Calculated properties

| Crystal | System | Functional | Remark | Result |
|---|---|---|---|---|
| hydrogenated a-SiCN containing 39 atom % H (Si₃₆N₂₂C₂₈H₅₄ supercell) | reaction Si-N + H2O → Si-OH + H-N of one molecule with one Si-N bond, lowest among the bonds of this kind examined | r²SCAN+rVV10 | this method missed its lab check on reaction energies; the glass is a bond-switching model | reaction energy (from the free gas and the empty glass, negative if favourable) -1.74 eV |
| 4H-SiC:Al (P63mc, 1.56% of Si sites, [Al] = 7.6×10²⁰ cm⁻³) | r2SCAN cell dimensions of the dopant-free crystal, periodic neutral dopants, h site 4-fold coordinated by C, local point group 3m, spin-orbit effects excluded | r²SCAN | the same calculation in HSE06 missed its lab check; another form is close in energy, and other methods may prefer it | optical effective mass (undoped host with as many holes in rigid bands) 1.10 m_e; unscreened plasma energy (undoped host with as many holes in rigid bands) 0.972 eV |